Calculated properties

* KAcRh4As4 (Cmmm, No. 65), (100) facet: r2SCAN+rVV10 E_vac − EF 2.27 eV
* Ba2PdAu (P21/m), (001) surface: r²SCAN E_vac − EF 1.91 eV
* AcSe (Fm-3m, No. 225), (100) facet: PBE E_vac − EF 2.30 eV
* Pt3Si (I4/mcm, No. 140), (112) facet: r²SCAN E_vac − EF 5.16 eV